First-principles data

α-cristobalite SiO2(101) surface with 2.4 OSi(CH3)3 and 2.4 OH groups per nm², Si atom (in a molecule with no bond to the surface; bonded to 4 O) of intact adsorbed Si(OEt)4, surface coverage 0.61 nm⁻² | PBEsol ΔSCF on r²SCAN+rVV10 geometries (remark: its lab check passed, but had no case like this; one of several forms of this termination) | Si 2p3/2 core-level binding energy (CLBE, from the surface's pre-adsorption vacuum level, aligned to one measured peak): 107.11 eV | Si 2p3/2 CLS relative to the substrate component: -0.48 eV
single Si atom on free-standing nanoporous graphene (one hexagon of six C atoms removed, 6 pore-edge atoms substituted by O) | r²SCAN+rVV10 (remark: r2SCAN+rVV10 missed the one such barrier measured; bonds of the sheet break open; assumes that the spin changes freely) | permeation barrier across the sheet relative to the landing site: 2.71 eV | activation energy for passage through the sheet from the lowest-energy site: 2.79 eV
bare Cu(111) surface, C atom (in C4H12N2Ti; bonded to 3 H and N; C-N 1.44 Å; one of 3 alike) of the adsorbed product of the step Ti(NMe2)3* → Ti(NMe2)2* + NMe2* (earlier: Ti(NMe2)4 dissociates at its bond to NMe2), surface coverage 1.14 nm⁻² | r²SCAN ΔSCF on r²SCAN+rVV10 geometries (remark: not checked against measurements; the product may have lower forms) | core-level C 1s binding-energy shift (relative to C bonded to 3 H and N in gaseous Ti(NMe2)4, a mean over 8 such atoms, after adding the adsorbate-free surface's work function): -0.20 eV | initial-state part of the C 1s shift (relative to C bonded to 3 H and N in gaseous Ti(NMe2)4, a mean over 8 such atoms, after adding the adsorbate-free surface's work function): 1.72 eV | final-state (screening) part of the C 1s shift (relative to C bonded to 3 H and N in gaseous Ti(NMe2)4, a mean over 8 such atoms, after adding the adsorbate-free surface's work function): -1.92 eV
the gas-phase dissociation BMe2(NC4H8)⁺ → BMe2⁺ + NC4H8, ligand: pyrrolidino | ωB97M-V//ωB97X-D3(BJ) (remark: not checked against measurements) | energy of dissociation at 0 K: 3.06 eV
bare GaP(110), reaction PH2C(CH3)3(g) → PHC(CH3)3* + H* (dissociative adsorption; PHC(CH3)3 goes to the Ga atom and H to the P atom) at two bonded surface atoms (bare Ga and bare P), in-plane supercell area of 1.25 nm² | r²SCAN+rVV10 | change in outward dipole moment per cell from the initial surface to the transition state: 0.41 e Å | change in the outward cell dipole on forming the adsorbed products, relative to the surface before the step: 0.18 e Å
ordered Hf0.5Zr0.5O2 in Pc, Ta replacing Hf (Ta_{Hf}), net spin moment: 0 μB for charge +1, 1 μB for charge 0 | HSE06 (remark: such barriers missed their lab check, and real ones can be far lower) | non-radiative electron-capture barrier by Marcus theory, starting from charge state +1: 0.00 eV
interstitial H in amorphous In-Si-Zn oxide (In:Si:Zn = 3:1:2), 145-atom sample no. 2, Fermi level at the conduction band minimum, against ½H2 | HSE06 (remark: a learned potential made the glass; the activation energy is too high, to judge by measurements on In-Ga-Zn oxides) | E_f + Em (lowest formation energy, long-range migration barrier), q = +1: 0.38 eV
ZnSe, Mo replacing Zn (Mo_{Zn}) | r²SCAN with HSE06 band edges (remark: less sure for a partly filled d or f shell; the host's gap may be too narrow) | charge-state transition level (2+/+) referenced to the VBM: 0.91 eV | charge-state transition level (2+/+) under the CBM: 1.51 eV